{"compound": "interstitial hydrogen in low-density amorphous InGaZnO₄ (4.75 g/cm³)", "system": "charge state q = +1, hydroxyl with r(O–Zn) = 2.03, 2.09 Å, r(O–In) = 2.15 Å and r(H···O) = 1.85 Å to the next O", "method": "r2SCAN meta-GGA", "remark": "a learned potential made the glass; this method's wavenumbers just missed their lab check", "harmonic O-H stretch wavenumber [cm-1]": 3455, "O-H bond length [Å]": 0.980, "Bader charge of H [e]": 0.62}
{"compound": "zircon-type hafnium silicate", "system": "point defect Ga_{Si}", "method": "r2SCAN meta-GGA", "distance from the Ga atom to its nearest neighbour, O (charge 0) [Å]": 1.76, "displacement of the Ga atom from the lattice site (charge 0) [Å]": 0.17, "distance from the Ga atom to its nearest neighbour, O (charge -1) [Å]": 1.79, "displacement of the Ga atom from the lattice site (charge -1) [Å]": 0.00, "distance from the Ga atom to its nearest neighbour, O (charge -3) [Å]": 1.81, "displacement of the Ga atom from the lattice site (charge -3) [Å]": 0.93}
{"compound": "clean (101̄0) facet of GaN", "system": "etch step COF2(g) → COF (on 1 Ga and 1 N) + F (on 1 Ga) (COF2 breaking its C-F bond), periodic slab with a lateral area of 0.99 nm²", "method": "r2SCAN+rVV10", "remark": "the path starts from an adduct", "zero-point correction to the adsorption energy before reaction [eV]": 0.04}
{"compound": "O(2×2)/Ru(0001) surface with hcp-site O at 1/4 ML coverage", "system": "surface Ru atom (bonded to H and 9 Ru; 1.3 Å below the adsorbate-free surface's top heavy atom) beside the adsorbed product of the step Ti(NMe2)4 → Ti(NMe2)3* + NMe2*, coverage 0.99 × 10¹⁴ cm⁻²", "method": "r2SCAN+rVV10", "remark": "the product may have lower forms", "bond length Ru-H [Å]": 2.02, "shortest bond length Ru-Ru [Å]": 2.53, "longest bond length Ru-Ru [Å]": 2.72}
{"compound": "monoclinic hafnium oxide", "space_group": "P2₁/c", "system": "point defect Moᵢ, net spin moment: 1 μB for charge +3, 2 μB for charge +2, metastable defect configuration for charge +3", "method": "r2SCAN + one-dimensional multiphonon theory with HSE06 coupling", "remark": "the host also self-traps holes; the repulsion is overstated; such values missed their lab check badly, and real capture can be far faster", "direct multiphonon capture cross-section at 300 K (hole capture at charge +2) [cm²]": 1.8e-24}
{"compound": "N vacancy near the Si₃N₄/GaN interface, polar faces of GaN", "system": "1.4 Å into the amorphous Si3N4 from interface 2, the N face, (000-1), of GaN against Si3N4, total charge +2, reaction: H in the N vacancy → the vacancy + H on a nearby anion", "method": "r2SCAN + transition-state theory with a kT/h prefactor", "remark": "one path at one site in one model; not checked against measurements", "log10 of the zero-point-corrected forward rate per second (at 125 °C)": 1.8, "log10 of the zero-point-corrected forward rate per second (at 400 °C)": 6.6, "log10 of the zero-point-corrected reverse rate per second (at 125 °C)": -15.8, "log10 of the zero-point-corrected reverse rate per second (at 400 °C)": -3.9}
{"compound": "titanium disilicide", "space_group": "Fddd", "system": "suspended (001)-oriented film, 1.7 nm in thickness,, a < b < c setting, 8 atomic planes, ordered N adatoms on the top face, coverage 5.1 nm⁻²", "method": "r2SCAN meta-GGA", "remark": "magnetic here, unlike the bulk, perhaps spuriously; functionals differ widely on its moments", "largest atomic magnetic moment [μB]": 0.45, "lowest atomic magnetic moment (negative if opposed to the largest) [μB]": 0.00, "net sum of the atomic magnetic moments (per 25-atom cell) [μB]": 0.60}
{"compound": "the reaction MoCp2* + O* → Mo(cyclo[CCHCHCHCH])(Cp)* + OH* on Mo(111)", "method": "harmonic transition-state theory on RPBE//rev-vdW-DF2", "remark": "a lower minimum than the products' lies just after the saddle", "log10 of the backward rate constant in s⁻¹ (300 °C, per site at unit coverages)": 7.1}
{"compound": "two-atom system of uncharged Cl and Sr in free space", "system": "lowest electronic state found, relative to the separated-atom limit", "method": "scalar-relativistic r2SCAN", "remark": "not checked against measurements", "interaction energy (1.1 Å apart) [eV]": 85.94, "interaction energy (1.2 Å apart) [eV]": 58.52, "interaction energy (1.3 Å apart) [eV]": 40.22, "interaction energy (1.4 Å apart) [eV]": 27.53, "interaction energy (1.5 Å apart) [eV]": 18.05, "interaction energy (1.6 Å apart) [eV]": 11.22}
{"compound": "alpha-quartz silica", "system": "point defect Nᵢ, Δμi = 0 for all elements, relative to the elemental phases", "method": "HSE06 hybrid DFT", "remark": "a lower state may be missing; not checked against measurements", "formation energy with Fermi level in mid gap [eV]": 4.67, "most stable charge with Fermi level in mid gap [e]": 0.00, "formation energy with Fermi level at valence band top (charge +3) [eV]": 0.56, "formation energy with Fermi level at valence band top (charge +2) [eV]": 0.98, "formation energy with Fermi level at valence band top (charge +1) [eV]": 2.35, "formation energy with Fermi level at valence band top (charge 0) [eV]": 4.67}
{"compound": "clean Si(001)-(2×1) under −1.5% biaxial strain", "system": "reaction GeH4(g) → GeH3* + H* (dissociative adsorption) at the two atoms of one dimer (bare Si and bare Si), 2.29 nm² slab cell", "method": "r2SCAN+rVV10", "length of the new Ge-Si bond in the product [Å]": 2.37, "length of the new H-Si bond in the product [Å]": 1.49}
{"compound": "O diffusion in bulk Rh", "method": "GGA-PBEsol", "remark": "the same calculation in r2SCAN missed its lab check", "energy of the substitutional O above the most stable state of O there [eV]": 0.25, "energy of the interstitial O above the most stable state of O there [eV]": 0.00}